Simulation summary

Compound	System	Functional	Remark	C_Q(¹¹⁵In) [MHz]	EFG tensor asymmetry
amorphous InGaZnO4 (cooled at 3 K/ps)	In atom (bonded to 5 O; 3.67 Å from the defect) at interstitial H (charge +1; as a hydroxyl; nearest metals Zn at 2.4 Å, Zn at 2.5 Å, In at 2.6 Å, In at 2.8 Å and Ga at 3.3 Å)	DFT (r2SCAN)	such values missed their lab check, which had only other elements; a learned potential made the glass	217	0.45